Relaxed structures from a DFT study of acetic acid adsorbed on bare Cu(110)

They can include metastable forms and reference structures, such as a clean host or a free molecule. Learned potentials proposed many of the starting structures, and made any amorphous part.

A slab (C2Cu72H4O2), relaxed in r2SCAN+rVV10 with the first 24 atoms held:
80
Lattice="10.07 0 0 0 10.6809 0 0 0 27" pbc="T T F"
Cu 1.259 1.78 5
Cu 3.776 1.78 5
Cu 6.294 1.78 5
Cu 8.811 1.78 5
Cu 1.259 5.34 5
Cu 3.776 5.34 5
Cu 6.294 5.34 5
Cu 8.811 5.34 5
Cu 1.259 8.901 5
Cu 3.776 8.901 5
Cu 6.294 8.901 5
Cu 8.811 8.901 5
Cu 0 0 6.259
Cu 2.518 0 6.259
Cu 5.035 0 6.259
Cu 7.553 0 6.259
Cu 0 3.56 6.259
Cu 2.518 3.56 6.259
Cu 5.035 3.56 6.259
Cu 7.553 3.56 6.259
Cu 0 7.121 6.259
Cu 2.518 7.121 6.259
Cu 5.035 7.121 6.259
Cu 7.553 7.121 6.259
Cu 1.259 1.777 7.508
Cu 3.776 1.778 7.507
Cu 6.295 1.779 7.506
Cu 8.812 1.779 7.507
Cu 1.259 5.344 7.508
Cu 3.779 5.346 7.503
Cu 6.292 5.345 7.503
Cu 8.812 5.342 7.508
Cu 1.259 8.9 7.511
Cu 3.78 8.897 7.508
Cu 6.292 8.897 7.513
Cu 8.811 8.901 7.512
Cu 0 -0.001 8.76
Cu 0.003 3.558 8.754
Cu 2.516 3.56 8.752
Cu 5.034 3.56 8.751
Cu 7.555 3.56 8.752
Cu -0.001 7.123 8.76
Cu 2.52 7.123 8.759
Cu 5.037 7.123 8.814
Cu 7.552 7.123 8.754
Cu 2.519 10.679 8.758
Cu 5.037 10.679 8.755
Cu 7.552 10.679 8.755
Cu 3.773 5.338 10.046
Cu 6.296 5.336 10.047
Cu 1.259 1.78 10.064
Cu 3.773 1.784 10.059
Cu 6.297 1.788 10.054
Cu 8.815 1.784 10.06
Cu 1.255 5.333 10.059
Cu 8.818 5.329 10.056
Cu 1.256 8.908 10.068
Cu 3.778 8.899 10.067
Cu 6.295 8.898 10.088
Cu 8.813 8.908 10.072
Cu 0 0.008 11.205
Cu 2.521 0.003 11.198
Cu 5.036 0.018 11.188
Cu 7.553 0.014 11.192
Cu 0.001 3.557 11.201
Cu 2.518 3.562 11.194
Cu 5.035 3.56 11.188
Cu 7.554 3.562 11.195
Cu 2.49 7.116 11.179
Cu 7.58 7.106 11.172
Cu 10.069 7.116 11.2
Cu 5.038 7.097 11.277
H 6.257 8.879 12.799
O 4.851 7.056 13.274
O 6.121 8.841 13.782
C 5.322 7.842 14.094
C 5.025 7.75 15.551
H 4.458 6.849 15.758
H 4.45 8.629 15.85
H 5.954 7.764 16.12

A slab (C2Cu72H4O2), relaxed in r2SCAN+rVV10 with the first 24 atoms held:
80
Lattice="10.07 0 0 0 10.6809 0 0 0 27" pbc="T T F"
Cu 1.259 1.78 5
Cu 3.776 1.78 5
Cu 6.294 1.78 5
Cu 8.811 1.78 5
Cu 1.259 5.34 5
Cu 3.776 5.34 5
Cu 6.294 5.34 5
Cu 8.811 5.34 5
Cu 1.259 8.901 5
Cu 3.776 8.901 5
Cu 6.294 8.901 5
Cu 8.811 8.901 5
Cu 0 0 6.259
Cu 2.518 0 6.259
Cu 5.035 0 6.259
Cu 7.553 0 6.259
Cu 0 3.56 6.259
Cu 2.518 3.56 6.259
Cu 5.035 3.56 6.259
Cu 7.553 3.56 6.259
Cu 0 7.121 6.259
Cu 2.518 7.121 6.259
Cu 5.035 7.121 6.259
Cu 7.553 7.121 6.259
Cu 1.257 1.776 7.513
Cu 3.776 1.78 7.513
Cu 6.294 1.78 7.511
Cu 8.815 1.776 7.507
Cu 1.259 5.34 7.506
Cu 3.777 5.34 7.507
Cu 6.293 5.338 7.508
Cu 8.81 5.339 7.507
Cu 1.257 8.906 7.504
Cu 3.777 8.903 7.509
Cu 6.294 8.904 7.509
Cu 8.814 8.906 7.502
Cu 0.002 0.002 8.812
Cu 2.517 0.002 8.755
Cu 5.033 0.003 8.76
Cu 7.555 0.003 8.76
Cu 0.001 3.558 8.755
Cu 2.516 3.559 8.755
Cu 5.034 3.559 8.76
Cu 7.552 3.559 8.758
Cu 2.519 7.122 8.752
Cu 5.036 7.119 8.754
Cu 7.549 7.12 8.752
Cu 10.069 7.121 8.751
Cu 1.26 8.897 10.049
Cu 8.806 8.897 10.044
Cu 1.259 1.778 10.088
Cu 3.776 1.787 10.073
Cu 6.29 1.787 10.069
Cu 8.811 1.78 10.064
Cu 1.261 5.349 10.053
Cu 3.778 5.344 10.06
Cu 6.292 5.341 10.063
Cu 8.806 5.346 10.058
Cu 3.781 8.891 10.057
Cu 6.288 8.894 10.059
Cu 2.517 3.574 11.191
Cu 5.034 3.568 11.205
Cu 7.554 3.564 11.197
Cu 10.068 3.581 11.186
Cu 2.517 7.122 11.195
Cu 5.035 7.118 11.201
Cu 7.551 7.123 11.194
Cu 10.069 7.121 11.188
Cu 2.54 10.669 11.178
Cu 5.031 10.677 11.201
Cu 7.522 10.676 11.18
Cu 0.002 10.654 11.273
H 1.187 1.756 12.807
O 9.747 0.018 13.253
O 0.931 1.812 13.765
C 0.053 0.873 14.054
C 9.584 0.958 15.439
H 8.788 1.707 15.442
H 9.165 0 15.732
H 0.282 1.286 16.136

A slab (C2Cu72H4O2), relaxed in r2SCAN+rVV10 with the first 24 atoms held:
80
Lattice="10.07 0 0 0 10.6809 0 0 0 27" pbc="T T F"
Cu 1.259 1.78 5
Cu 3.776 1.78 5
Cu 6.294 1.78 5
Cu 8.811 1.78 5
Cu 1.259 5.34 5
Cu 3.776 5.34 5
Cu 6.294 5.34 5
Cu 8.811 5.34 5
Cu 1.259 8.901 5
Cu 3.776 8.901 5
Cu 6.294 8.901 5
Cu 8.811 8.901 5
Cu 0 0 6.259
Cu 2.518 0 6.259
Cu 5.035 0 6.259
Cu 7.553 0 6.259
Cu 0 3.56 6.259
Cu 2.518 3.56 6.259
Cu 5.035 3.56 6.259
Cu 7.553 3.56 6.259
Cu 0 7.121 6.259
Cu 2.518 7.121 6.259
Cu 5.035 7.121 6.259
Cu 7.553 7.121 6.259
Cu 1.26 1.779 7.507
Cu 3.776 1.778 7.508
Cu 6.293 1.778 7.507
Cu 8.812 1.779 7.506
Cu 1.26 5.343 7.508
Cu 3.776 5.344 7.508
Cu 6.296 5.346 7.502
Cu 8.809 5.346 7.503
Cu 1.258 8.901 7.512
Cu 3.777 8.9 7.511
Cu 6.297 8.897 7.507
Cu 8.809 8.897 7.513
Cu 2.517 -0.001 8.76
Cu 0.002 3.561 8.752
Cu 2.519 3.559 8.754
Cu 5.033 3.56 8.752
Cu 7.551 3.561 8.751
Cu -0.001 7.123 8.755
Cu 2.516 7.123 8.76
Cu 5.038 7.123 8.759
Cu 7.554 7.123 8.813
Cu -0.001 10.68 8.755
Cu 5.035 10.679 8.758
Cu 7.554 10.679 8.755
Cu 6.289 5.337 10.045
Cu 8.813 5.336 10.049
Cu 1.261 1.784 10.06
Cu 3.776 1.78 10.064
Cu 6.29 1.785 10.058
Cu 8.814 1.788 10.054
Cu 1.264 5.33 10.056
Cu 3.772 5.333 10.059
Cu 1.26 8.908 10.072
Cu 3.773 8.908 10.068
Cu 6.294 8.9 10.065
Cu 8.812 8.898 10.088
Cu 0 0.014 11.192
Cu 2.517 0.008 11.205
Cu 5.037 0.003 11.198
Cu 7.552 0.02 11.187
Cu 0 3.562 11.195
Cu 2.518 3.557 11.201
Cu 5.035 3.562 11.194
Cu 7.552 3.56 11.189
Cu 0.025 7.108 11.175
Cu 2.514 7.116 11.201
Cu 5.006 7.116 11.179
Cu 7.555 7.095 11.275
H 8.761 8.875 12.801
O 7.287 7.107 13.264
O 8.556 8.893 13.773
C 7.704 7.933 14.074
C 7.259 7.952 15.495
H 6.525 8.753 15.61
H 6.796 7.004 15.751
H 8.095 8.175 16.156

A slab (C2Cu72H4O2), relaxed in r2SCAN+rVV10 with the first 24 atoms held:
80
Lattice="10.07 0 0 0 10.6809 0 0 0 27" pbc="T T F"
Cu 1.259 1.78 5
Cu 3.776 1.78 5
Cu 6.294 1.78 5
Cu 8.811 1.78 5
Cu 1.259 5.34 5
Cu 3.776 5.34 5
Cu 6.294 5.34 5
Cu 8.811 5.34 5
Cu 1.259 8.901 5
Cu 3.776 8.901 5
Cu 6.294 8.901 5
Cu 8.811 8.901 5
Cu 0 0 6.259
Cu 2.518 0 6.259
Cu 5.035 0 6.259
Cu 7.553 0 6.259
Cu 0 3.56 6.259
Cu 2.518 3.56 6.259
Cu 5.035 3.56 6.259
Cu 7.553 3.56 6.259
Cu 0 7.121 6.259
Cu 2.518 7.121 6.259
Cu 5.035 7.121 6.259
Cu 7.553 7.121 6.259
Cu 1.257 1.785 7.503
Cu 3.777 1.782 7.509
Cu 6.294 1.783 7.509
Cu 8.814 1.785 7.503
Cu 1.257 5.337 7.513
Cu 3.776 5.34 7.512
Cu 6.294 5.34 7.51
Cu 8.815 5.337 7.507
Cu 1.26 8.9 7.506
Cu 3.777 8.9 7.508
Cu 6.293 8.898 7.508
Cu 8.81 8.899 7.507
Cu 2.519 0.001 8.752
Cu 7.55 0 8.752
Cu 10.069 0 8.751
Cu 0.002 3.563 8.813
Cu 2.517 3.562 8.754
Cu 5.034 3.563 8.76
Cu 7.555 3.563 8.759
Cu 0.001 7.119 8.755
Cu 2.517 7.119 8.755
Cu 5.034 7.12 8.76
Cu 7.553 7.119 8.758
Cu 5.037 10.679 8.754
Cu 1.261 1.776 10.048
Cu 8.807 1.777 10.045
Cu 3.782 1.77 10.057
Cu 6.289 1.773 10.059
Cu 1.259 5.338 10.088
Cu 3.777 5.348 10.072
Cu 6.29 5.347 10.068
Cu 8.812 5.339 10.065
Cu 1.261 8.909 10.054
Cu 3.779 8.904 10.06
Cu 6.293 8.901 10.064
Cu 8.807 8.905 10.058
Cu -0.001 0 11.189
Cu 2.518 0.002 11.195
Cu 7.552 0.002 11.194
Cu 2.542 3.547 11.174
Cu 5.032 3.556 11.201
Cu 7.523 3.555 11.179
Cu 0 7.14 11.187
Cu 2.517 7.134 11.192
Cu 5.035 7.128 11.205
Cu 7.555 7.123 11.198
Cu 5.035 10.678 11.201
Cu 0.002 3.535 11.275
H 1.202 5.321 12.802
O 9.827 3.528 13.266
O 1.016 5.32 13.777
C 0.185 4.344 14.081
C 9.846 4.329 15.513
H 9.109 5.12 15.665
H 9.399 3.371 15.761
H 0.628 4.546 16.156

A slab (C2Cu72H4O2), relaxed in rev-vdW-DF2 with the first 24 atoms held:
80
Lattice="10.204 0 0 0 10.8229 0 0 0 27.3591" pbc="T T F"
Cu 1.276 1.804 5.066
Cu 3.826 1.804 5.066
Cu 6.378 1.804 5.066
Cu 8.928 1.804 5.066
Cu 1.276 5.411 5.066
Cu 3.826 5.411 5.066
Cu 6.378 5.411 5.066
Cu 8.928 5.411 5.066
Cu 1.276 9.019 5.066
Cu 3.826 9.019 5.066
Cu 6.378 9.019 5.066
Cu 8.928 9.019 5.066
Cu 0 0 6.342
Cu 2.551 0 6.342
Cu 5.102 0 6.342
Cu 7.653 0 6.342
Cu 0 3.607 6.342
Cu 2.551 3.607 6.342
Cu 5.102 3.607 6.342
Cu 7.653 3.607 6.342
Cu 0 7.216 6.342
Cu 2.551 7.216 6.342
Cu 5.102 7.216 6.342
Cu 7.653 7.216 6.342
Cu 1.276 1.803 7.608
Cu 3.826 1.801 7.61
Cu 6.376 1.802 7.608
Cu 8.929 1.803 7.608
Cu 1.276 5.413 7.609
Cu 3.826 5.414 7.61
Cu 6.38 5.417 7.604
Cu 8.926 5.417 7.605
Cu 1.275 9.019 7.613
Cu 3.827 9.019 7.612
Cu 6.381 9.015 7.609
Cu 8.926 9.015 7.614
Cu 2.55 0 8.874
Cu 0.002 3.608 8.866
Cu 2.553 3.605 8.868
Cu 5.1 3.607 8.866
Cu 7.652 3.608 8.865
Cu -0.001 7.217 8.866
Cu 2.55 7.218 8.872
Cu 5.104 7.218 8.87
Cu 7.655 7.218 8.929
Cu 5.103 10.821 8.872
Cu 7.654 10.821 8.869
Cu 10.203 10.822 8.868
Cu 1.277 1.807 10.191
Cu 3.826 1.804 10.195
Cu 6.373 1.808 10.19
Cu 8.93 1.812 10.186
Cu 1.281 5.4 10.187
Cu 3.821 5.403 10.189
Cu 6.373 5.409 10.178
Cu 8.93 5.407 10.18
Cu 1.277 9.027 10.202
Cu 3.822 9.027 10.198
Cu 6.378 9.017 10.198
Cu 8.929 9.016 10.22
Cu 5.104 0.003 11.347
Cu 7.652 0.018 11.335
Cu 10.203 0.013 11.341
Cu 0 3.61 11.345
Cu 5.102 3.61 11.343
Cu 7.652 3.608 11.338
Cu 0.028 7.203 11.318
Cu 2.548 7.211 11.348
Cu 5.069 7.211 11.322
Cu 2.55 0.008 11.354
Cu 2.551 3.604 11.351
Cu 7.655 7.192 11.424
H 8.88 8.977 12.968
O 7.445 7.157 13.445
O 8.716 8.96 13.957
C 7.893 7.966 14.268
C 7.526 7.92 15.717
H 6.792 8.716 15.915
H 7.078 6.951 15.957
H 8.404 8.116 16.344

A slab (C2Cu72H4O2), relaxed in vdW-DF2 with the first 24 atoms held:
80
Lattice="10.6168 0 0 0 11.2608 0 0 0 28.4661" pbc="T T F"
Cu 1.327 1.877 5.271
Cu 3.981 1.877 5.271
Cu 6.636 1.877 5.271
Cu 9.289 1.877 5.271
Cu 1.327 5.63 5.271
Cu 3.981 5.63 5.271
Cu 6.636 5.63 5.271
Cu 9.289 5.63 5.271
Cu 1.327 9.384 5.271
Cu 3.981 9.384 5.271
Cu 6.636 9.384 5.271
Cu 9.289 9.384 5.271
Cu 0 0 6.599
Cu 2.655 0 6.599
Cu 5.308 0 6.599
Cu 7.963 0 6.599
Cu 0 3.753 6.599
Cu 2.655 3.753 6.599
Cu 5.308 3.753 6.599
Cu 7.963 3.753 6.599
Cu 0 7.508 6.599
Cu 2.655 7.508 6.599
Cu 5.308 7.508 6.599
Cu 7.963 7.508 6.599
Cu 1.328 1.876 7.923
Cu 3.982 1.875 7.924
Cu 6.634 1.876 7.923
Cu 9.291 1.876 7.923
Cu 1.328 5.631 7.923
Cu 3.982 5.632 7.924
Cu 6.64 5.636 7.919
Cu 9.286 5.636 7.919
Cu 1.327 9.385 7.926
Cu 3.982 9.385 7.925
Cu 6.641 9.38 7.923
Cu 9.286 9.38 7.928
Cu -0.001 -0.001 9.219
Cu 2.654 0.002 9.223
Cu 7.963 -0.001 9.216
Cu 2.656 3.748 9.218
Cu 0.002 3.753 9.216
Cu 5.308 3.753 9.217
Cu 7.962 3.753 9.216
Cu -0.001 7.509 9.209
Cu 2.654 7.509 9.218
Cu 5.311 7.509 9.215
Cu 5.311 11.259 9.222
Cu 7.965 7.509 9.291
Cu 1.327 1.877 10.626
Cu 3.984 1.876 10.629
Cu 6.634 1.88 10.624
Cu 9.291 1.883 10.621
Cu 1.338 5.613 10.614
Cu 3.976 5.617 10.618
Cu 6.632 5.633 10.611
Cu 9.294 5.63 10.611
Cu 1.333 9.398 10.626
Cu 3.976 9.397 10.624
Cu 6.637 9.377 10.63
Cu 9.292 9.376 10.649
Cu 0.048 7.494 11.745
Cu 2.654 0.009 11.795
Cu 5.314 0 11.788
Cu 7.965 0.008 11.777
Cu 10.612 0.006 11.787
Cu 2.656 3.745 11.792
Cu 0 3.756 11.786
Cu 5.311 3.756 11.784
Cu 7.963 3.758 11.779
Cu 2.655 7.504 11.784
Cu 5.266 7.503 11.755
Cu 7.966 7.489 11.863
H 9.062 9.434 13.648
O 7.9 7.379 14.007
O 9.007 9.277 14.623
C 8.355 8.125 14.88
C 8.249 7.831 16.356
H 7.663 6.93 16.51
H 9.251 7.699 16.77
H 7.791 8.677 16.871
